{"formula": "ZrS2", "case": "nanosheet, uniaxial strain ε_xx = +2%, x ∥ shortest lattice vector", "xc": "GFN1-xTB (tight binding)", "ΔE vs. the undeformed cell [meV per atom]": 2.344, "uniaxial membrane stress (negative in compression) [N/m]": 0.900}
{"formula": "rhombohedral ordered Mg0.5Zn0.5O", "sg": "R-3m, #166", "case": "uniaxial [1-100] strain of +2%, laterally clamped", "xc": "PET-OMAD-S (machine-learned potential)", "ΔE vs. the undeformed cell [meV per atom]": 3.572, "stress along the uniaxial loading direction (positive for tension) [GPa]": 5.743}
{"formula": "zinc-blende AlAs", "sg": "F-43m", "case": "-3% biaxial strain in the (001) plane", "xc": "PBE+D3", "ΔE vs. the undeformed cell [meV per atom]": 14.97, "average in-plane stress (σ_xx + σ_yy)/2 (tensile > 0) [GPa]": -3.514}
{"formula": "6H-ZnS", "case": "-1.5% axial strain in the [0001] direction", "xc": "Stillinger-Weber (force field)", "ΔE vs. the undeformed cell [meV per atom]": 0.912, "stress along the uniaxial loading direction (positive for tension) [GPa]": -1.027}
{"formula": "cubic MgSc2S4", "sg": "Fd-3m, #227", "case": "(001)-plane biaxial strain: -3%", "xc": "PET-OMat-S (machine-learned potential)", "ΔE vs. the undeformed cell [meV per atom]": 9.595, "average in-plane stress (σ_xx + σ_yy)/2 (tensile > 0) [GPa]": -2.439}
{"formula": "LaTaN2F2", "sg": "Cmc21", "case": "+1.12% shear strain between [001] and [010]", "xc": "CHGNet 0.3.0 (machine-learned potential)", "ΔE vs. the undeformed cell [meV per atom]": 0.155, "τ [GPa]": 0.293}
{"formula": "W2MoSi6", "sg": "C222", "case": "+1% biaxial strain in the (001) plane", "xc": "CHGNet 0.3.0 (machine-learned potential)", "ΔE vs. the undeformed cell [meV per atom]": 1.114, "average in-plane stress (σ_xx + σ_yy)/2 (tensile > 0) [GPa]": 1.245}
{"formula": "monoclinic MnFe2Co", "sg": "C2/m, #12", "case": "-3.6% axial strain in the [100] direction", "xc": "GGA-PBE", "remark": "doubtful", "ΔE vs. the undeformed cell [meV per atom]": 12.81}
{"formula": "Sr2PdO3", "sg": "Immm", "case": "+1.2% biaxial strain in the (001) plane", "xc": "r²SCAN", "ΔE vs. the undeformed cell [meV per atom]": 2.918, "average in-plane stress (σ_xx + σ_yy)/2 (tensile > 0) [GPa]": 2.727}
{"formula": "tetragonal MgZn2O3", "sg": "I-4m2, #119", "case": "(001)-plane biaxial strain: +2.4%", "xc": "GGA-PBEsol", "ΔE vs. the undeformed cell [meV per atom]": 3.772, "average in-plane stress (σ_xx + σ_yy)/2 (tensile > 0) [GPa]": 2.076}
{"formula": "C", "case": "nanosheet, in-plane strain: +1%, biaxial", "xc": "GGA-PBEsol", "remark": "doubtful: the pseudopotential, basis or grid may have caused an error", "ΔE vs. the undeformed cell [meV per atom]": 5.421}
{"formula": "cubic Ni2GeO4", "sg": "Fd-3m, #227", "case": "(001)-plane biaxial strain: -1.6%", "xc": "rigid-ion Morse (force field)", "ΔE vs. the undeformed cell [meV per atom]": 4.796, "average in-plane stress (σ_xx + σ_yy)/2 (tensile > 0) [GPa]": -4.876}
{"formula": "monoclinic ordered CuIn0.75Al0.25O2", "sg": "P2/m, #10", "case": "+0.5% axial strain in the [001] direction", "xc": "PET-OMAD-S (machine-learned potential)", "ΔE vs. the undeformed cell [meV per atom]": 0.241, "stress along the uniaxial loading direction (positive for tension) [GPa]": 1.207}
{"formula": "cubic Ag2Cu3Se4", "sg": "P-43m, #215", "case": "(001)-plane biaxial strain: -1.6%", "xc": "GGA-PBEsol", "ΔE vs. the undeformed cell [meV per atom]": 1.456, "average in-plane stress (σ_xx + σ_yy)/2 (tensile > 0) [GPa]": -0.657}
{"formula": "hexagonal Nb5N6", "sg": "P63/mcm, #193", "case": "(10-10)-plane biaxial strain: -1.6%", "xc": "GGA-PBE", "remark": "doubtful", "ΔE vs. the undeformed cell [meV per atom]": 10.23}
{"formula": "monoclinic NiAgCu2", "sg": "P21/m, #11", "case": "(010)-plane biaxial strain: -3%", "xc": "GGA-PBEsol", "ΔE vs. the undeformed cell [meV per atom]": 17.24, "average in-plane stress (σ_xx + σ_yy)/2 (tensile > 0) [GPa]": -7.347}